When monoclinic Ir3Te5Se (#8) is calculated with PBE, the E_f is -0.30 eV atom⁻¹.